V5Sb4 (I4/m): theory against experiment

Lattice constant c: experiment: 3.5 Å (Ti5Te4 type) | calculated: r²SCAN 3.465 Å
Lattice constant a: experiment: 9.81 Å (Ti5Te4 type) | calculated: r²SCAN 9.826 Å